Computed values

Crystal, Case, Method, Ir 4f7/2 core-level binding energy relative to E_F (calibrated against one experimental peak) [eV], Ir 4f7/2 chemical shift referenced to the substrate's own Ir 4f7/2 line [eV]
bare Ir(111), "surface Ir atom (bonded to 9 Ir, and to Cl of the adsorbate; level with the adsorbate-free surface's top heavy atom; one of 3 alike) beside adsorbed atomic Cl, coverage 0.98 per nm²", RPBE ΔSCF on r2SCAN+rVV10 geometries, 60.45, -0.36